Computed values

Ru(EtCp) adsorbed on Ru(10-15) precovered with 11.8 O per nm², 1.35 nm² of surface per periodic cell | RPBE//rev-vdW-DF2 (remark: the same calculation in rev-vdW-DF2 missed its lab check on clean surfaces; the search may have missed a lower arrangement of the layer) | E_form (ref. Ru(s), CH4(g), H2(g)): 7.95 eV
an O vacancy near the interface of nitrided SiO2 on 4H-SiC(11-20), 5.3 Å into the amorphous SiO2 from interface 1, at a site bonded to 2 Si, Fermi level at the VBM of 4H-SiC, against O2 molecules | HSE06 (remark: one site in one model; not checked against measurements) | formation energy, charge state +2: 6.43 eV | formation energy, charge state +1: 6.56 eV | formation energy, charge state 0: 5.68 eV
O at an interstitial site in amorphous In-Ga-Zn oxide (In:Ga:Zn = 2:1:2 at. ratio), site adopting a peroxide structure at charge 0, where one O sits 2.12 Å from Ga and 2.23 Å from In, and the other 1.94 Å from Ga and 1.97 Å from Zn, electron chemical potential at the CBM, energies relative to ½O2 | r2SCAN (remark: a learned potential made the glass; not checked against measurements, and a related check on crystals missed; a single hole may be bound too weakly; one site in one model; includes a lasting rearrangement of the glass) | formation energy of the defect in the -1 charge state: 0.22 eV
CH2C on Al/Rh-terminated RhAl(110) in the presence of preadsorbed AlCl (4.9 × 10¹⁴ cm⁻²), 1.01 nm² of surface per periodic cell | r2SCAN+rVV10//rev-vdW-DF2 (remark: the same calculation in rev-vdW-DF2 missed its lab check on clean surfaces) | formation energy referenced to gas-phase CH4 and H2: 3.07 eV | change in E_ads with respect to the pristine surface (positive = less strongly bound): 0.15 eV
CHOH adsorbed on Mo(321) in the presence of 1.2 preadsorbed ethylbenzene molecules per nm², 1.67 nm² cell, PhEt: ethylbenzene | optB88-vdW//rev-vdW-DF2 (remark: the same calculation in rev-vdW-DF2 missed its lab check on clean surfaces) | formation energy referenced to gas-phase CH4, H2O and H2: 0.86 eV
O interstitial near the amorphous HfO2/amorphous InGa3Zn2O8 interface, in a-HfO2 0.7 Å from interface 1, bound to 2 O at charge +2, to 2 Hf + 2 Zn at charge -2, Fermi energy at the a-InGa3Zn2O8 valence-band edge, against the isolated O2 molecule | HISS (remark: one site in one model; not converged with the cell's size; not checked against measurements) | formation energy, charge state +2: -2.85 eV | formation energy, charge state +1: -1.20 eV
As vacancy near the interface of In0.5Al0.5As strained in-plane to the In0.5Ga0.5As(001) lattice, 9.5 Å into the In0.5Ga0.5As from interface 2, at a site bonded to 2 Ga + 2 In, Fermi level at the VBM of In0.5Ga0.5As, against grey As | r2SCAN (remark: one site in one model; not converged with the cell's size; not checked against measurements) | formation energy, charge state -1: 3.23 eV
OH on the (211) surface of rhodium precovered with 9.4 CO species per nm², 1.07 nm² of surface per periodic cell | RPBE//rev-vdW-DF2 (remark: the same calculation in rev-vdW-DF2 missed its lab check on clean surfaces) | formation energy referenced to gas-phase H2O and H2: 0.75 eV | change in E_ads with respect to the pristine surface (positive = less strongly bound): 0.94 eV
CH3CH2CH2 adsorbed on the Al/Ru-terminated RuAl(110) surface | rev-vdW-DF2 (remark: this method missed its lab check) | formation energy referenced to gas-phase CH4 and H2: 1.29 eV
atomic Nb adsorbed on Si-terminated NbSi2(10-12) precovered with 15.6 Si per nm², 1.53 nm² cell | rev-vdW-DF2 (remark: this method missed its lab check on clean surfaces; the surface itself rearranges; the layer rearranges into a lower form than its reference; an adsorbed state may be short-lived; the layer has a lower arrangement that the search missed; the layer is metastable) | formation energy against Nb(s): -0.99 eV | change in E_ads with respect to the pristine surface (positive = less strongly bound): -1.29 eV
cyclo[C(CH3)(NCH3)N(CH3)Si] adsorbed on Ni(111) | RPBE//rev-vdW-DF2 (remark: the same calculation in rev-vdW-DF2 missed its lab check; a bond is so stretched that an adsorbate may be little more than its pieces; some starts fell apart, so it may be short-lived) | E_form using CH4, NH3, SiH4 and H2 gases as references: 5.46 eV
H interstitial close to the Si(001)/Si3N4 interface, interface 2, depth 1.5 Å (a-Si3N4), coordinated by 1 N at charge +1 and by 1 Si at charge -1, E_F = Si VBM, H2 reference molecules | HSE06 (remark: one site in one model; the H stays a proton, with its electrons on the stack's own atoms; not checked against measurements) | formation energy, charge state 0: 0.78 eV